Computed values

AuAlSe2, sheet, +1.5% biaxial strain in its plane
functional: rSCAN
remark: doubtful
electron affinity: 4.74 eV

Pt7Si4 in P-6m2
functional: MACE-MPA-0 (machine-learned potential)
volume: 16.0 Å³ per atom

MnCu2 in Pnma, +4.5% uniaxial strain along [100], other dimensions held
functional: DFT-PBE
density of states within about 0.4 eV of the Fermi level: 0.650 states/eV per atom
largest spin moment on one atom: 3.380 μB
energy relative to the unstrained cell: 13.54 meV/atom
uniaxial stress, positive in tension: 7.062 GPa

BiSbTe3, sheet
functional: BLYP
electron affinity: 4.15 eV

In3GaSe3S, two-dimensional structure
functional: DFT-r2SCAN
remark: doubtful
ionization potential: 6.20 eV

BaPbHf2O6 in P4/mmm
functional: DFT-PBE
mean electron mass: 0.63 electron masses

Pt2In3Al in Cmmm
functional: PET-OMat-S (machine-learned potential)
volume: 21.3 Å³ per atom

TaCoSi in Pnma
functional: DFT-PBE
calculated gap between filled and empty bands at the mesh's k-points, which can be wider than the band gap (0 if under 0.1 eV): 0.00 eV